[r2SCAN+rVV10] one adsorbed Rh atom on an Mo(110) substrate: shortest distance to an Mo atom at the most stable adsorption site = 2.43 Å, adatom height at the lowest-energy site, relative to the outermost atom of the clean surface = 1.83 Å, q_Bader at the most stable adsorption site = -0.66 e, adatom local spin magnetic moment, magnitude, by Hirshfeld analysis at the energetically most favorable site = 0.00 Bohr magnetons